{"formula": "Mg4Cu5Zn", "sg": "P4/mmm", "xc": "DFT-LDA", "mean density of states in a window of roughly ±0.4 eV centred on EF [states/eV per atom]": 0.270}
{"formula": "Ca2Pt3AuGe4", "sg": "P-4m2", "case": "neutral Ge vacancy (site 2 of 3), 30-atom cell", "xc": "r2SCAN+SOC", "mean density of states in a window of roughly ±0.4 eV centred on EF [states/eV per atom]": 0.407}
{"formula": "BaMn2PAs (100)", "sg": "I4mm, #107", "case": "5.7 Å film", "xc": "DFT (PBEsol)", "average nearest-neighbour interatomic distance [Å]": 2.449, "height difference between the highest and lowest nuclei in the film [Å]": 4.075, "minimum atomic pair distance r_min [Å]": 2.216}
{"formula": "Y3Ni2AuIn3 (10-10)", "sg": "P-62m, #189", "case": "19.5 Å film", "xc": "DFT (PBEsol)", "surface energy per unit area [J/m²]": 1.47}